First-principles data

* a free-standing (011) film of 8 cation layers cut from polar orthorhombic (Pca21) Hf0.5Zr0.5O2, polar axis c, Hf and Zr in alternate planes, with 1 × (F⁻ added on the positive face and H⁺ added on the negative face) per 37 Å² cell: PBEsol on r2SCAN+rVV10 geometries (remark: not checked against measurements; rough, as the bare film leaves this phase) energy change from the bare film (per pair of charges put on the faces, taking up HF, negative if favorable) -1.440 eV
* a free-standing (001) film of 4 cation layers cut from polar orthorhombic (Pca21) HfO2, polar axis c, with 2 H2O taken up on each face per 26 Å² cell: r2SCAN+rVV10 (remark: this method missed its lab check; includes the effect of the field from its faces' net charge; it may have no barrier to the lower form; rough, as the bare film leaves this phase; only metastable) energy change from the bare film (per H2O taken up, negative if favorable) -1.543 eV
* a free-standing (111) film of 2 cation layers cut from polar orthorhombic (Pca21) ZrO2, polar axis c, with 4 H2O taken up on each face per 46 Å² cell: LDA on r2SCAN+rVV10 geometries (remark: the same calculation in r2SCAN+rVV10 missed its lab check; includes the effect of the field from its faces' net charge) energy change from the bare film (per H2O taken up, negative if favorable) -1.484 eV